Calculated properties

| Compound | Case | Functional | H-N distance at the transition state (a bond that the reaction forms) [Å] | C-H distance at the transition state (a bond that the reaction breaks) [Å] | Lower bound on the transition state's imaginary frequency [cm-1] |
|---|---|---|---|---|---|
| bare TiN(100) surface | reaction LaCp3 → C15H14La* + H* (by C-H scission, with the H going to the surface's N; LaCp3 = tris(cyclopentadienyl)lanthanum), 1.16 nm² cell | r²SCAN+rVV10 | 1.21 | 1.48 | 914 |